MS2 run on NaBaHgBi [F-43m], +1.5% biaxial strain in the (111) plane (remark: doubtful) finished: electron effective mass = 0.39 m_e